Calculated properties

Be2Zn3SSe4 in R3m, at 2 GPa by r2SCAN -> volume 19.4 Å³/atom
Ga₅AuZr₃ in P6̄2m by PET-OMat-S (machine-learned potential) -> volume 18.3 Å³/atom